We ran r2SCAN on neutral Vac_Zn (6-fold site) in Al₂Zn₁₃ in R3̄m, rhombohedral (Al-rich environment, 30 atoms per supercell) and found that its energy of formation is 0.7 eV. When Rh₂LaP₂(100) surface in I4/mmm, tetragonal (4.1 Å slab) is calculated with r2SCAN, the mean NN distance is 2.494 Å, the extent of the slab's atomic coordinates along the surface normal is 2.356 Å and the shortest interatomic distance d_min is 2.329 Å. We ran PBEsol+D3(BJ) on Sn substituting for Ga (site 1 of 2) in Ga4Al3P7 in Imm2 (1 in 8) (remark: doubtful: it includes the strain energy of another functional's geometry) and found that its energy of substitution is 1.5 eV. When a (11-20) film of Mg3Pd (about 12 Å thick, with Au for the outermost Mg) is calculated with HSE06, the E_vac − E_F is 4.5 eV. We ran LAK on VTiZrN₃ in P3m1, trigonal and found that its density of states N(E) averaged over approximately E_F ± 0.4 eV is 0.548 states/eV per atom. We ran PBEsol on the (110) surface of Cu2SiS3 in Cmc21 (5.4 Å film) and found that its electron affinity χ is 4.6 eV. When the (010) surface of Ba3Zn4Ge2 in C2/m (4.4 Å film) is calculated with r2SCAN, the E_vac − E_F is 2.6 eV. We ran HSE06 on the (110) surface of BaCa3Ge2 in Pmc21 (8.6 Å film) and found that its computed bandgap is 0.5 eV. When Au_Zn in ZnMg₃Ca₂ in R3̄m, rhombohedral (1 out of 4) is calculated with PET-MAD-S 1.6 (machine-learned potential), the energy of substitution is -1.1 eV. When F substituting for O (site 8 of 8) in HfNbTi2O8 in Pmm2 (1 in 16) is calculated with PBEsol, the energy of substitution is 0.1 eV. We ran HSE06 on Mo₂W₂STe₇ in Cm, monoclinic and found that its computed bandgap is 1.0 eV. We ran WC on Sb_Sn in a sheet of SnGeSe₄ (1 out of 4) (remark: doubtful) and found that its E_vac − E_F is 5.6 eV.